c-silicon, Tc at a substitutional site, charge +1, spin 1, about Td symmetry, nucleus: Tc with 4 Si at 2.41 to 2.42 Å, part of the defect and with the most spin by PBEsol on HSE06 geometries (remark: not fully relaxed; another electronic state than HSE06's; not a gapped ground state in this method) => spin density integrated over the atom's Voronoi cell 0.499 electrons